Computed values

Nb₄Pt₃Rh (space group Pmmm, orthorhombic)
functional: r2SCAN
formation energy per atom: -0.7 eV atom⁻¹